FeNi2Au (R-3m) by PBEsol+SOC => density of states within about 0.2 eV of the Fermi energy 0.900 states/eV per atom, maximum site-projected spin moment 2.704 μB, highest atom-resolved orbital moment m_L in absolute value 0.060 μB